Simulation summary

Compound & Space group & Case & Functional & Average distance from each atom to its closest neighbor [Å] & Separation of the film's two opposite outermost atomic planes [Å] & Minimum nearest-neighbour distance [Å] \\
\hline
monoclinic HgZrS$_{2}$ & #15 & (100) slab, t$_{film}$ = 15.5 Å & DFT-PBEsol & 2.608 & 14.64 & 2.429 \\
tetragonal MoTi$_{2}$ & #139 & (001) slab, t$_{film}$ = 14.1 Å & DFT-r2SCAN & 2.680 & 12.29 & 2.651 \\